DFT results

Calculations on an interstitial He atom (He$_{\mathrm{i}}$) in Ti$_7$Nb$_2$C$_6$Sb$_2$ (C2/m) with r2SCAN yield a binding energy of one added He atom of -0.88 eV, a volume that one added He atom takes up of 1.8 Å³ and a change of the cell's net moment with one He atom added of 0.00 μB. With r2SCAN, we obtain for a (10$\bar{1}$2)-oriented Mn$_2$Rh$_3$Sb surface (P$\bar{3}$m1) a surface energy of 1.63 J/m2. Calculations on RbPb2IBr4 (I4/mcm) with vdW-DF3-opt2 yield an energy of formation of -1.08 eV/atom. With r²SCAN+rVV10, we obtain for PbBiMn$_2$AlO$_8$ (Cm) a shear modulus of 48 GPa and a Young's modulus of 122 GPa.